Task: estimate the BLYP result for SnNiIn in F4̄3m.
Answer: volume per atom 21.7 Å^3/atom

Q: What does HSE06+D3(BJ) give for MoReS₃Te in P3m1 (at 1.5 GPa)?
A: The volume per atom is 17.3 Å^3/atom.